1. Te4O4Se3S (space group Cm): HSE06+D3(BJ) effective mass of electrons 0.23 m0
2. YLuNb2O8 (space group C2): DFT-PBEsol (remark: doubtful) effective mass of electrons 1.47 m0
3. SrCa3S4 (space group P4/mmm): r2SCAN+D3(BJ) (remark: doubtful) effective mass of electrons 0.42 m0
4. LuSc3N2O3 (space group Cm): DFT-PBEsol effective mass of electrons 1.22 m0
5. SrCd2F6 (space group P-31m): DFT-PBEsol effective mass of electrons 0.55 m0
6. Ba4SbI2Cl3 (space group Cm): r2SCAN+D3(BJ) effective mass of electrons 0.49 m0
7. Cd2Zn3SeTe4 (space group R3m): DFT-PBEsol effective mass of electrons 0.07 m0
8. B2NP (space group P-4m2): GFN1-xTB (tight binding) effective mass of electrons 0.98 m0
9. CaAgI2Br (space group C2): DFT-r2SCAN effective mass of electrons 0.32 m0
10. Cs2NaAlF6 (space group Fm-3m): DFT-r2SCAN effective mass of electrons 0.47 m0
11. Ba2Ca2SiGeS8 (space group Pm): DFT-r2SCAN effective mass of electrons 0.80 m0
12. In7AlP8 (space group F-43m): TASK effective mass of electrons 0.14 m0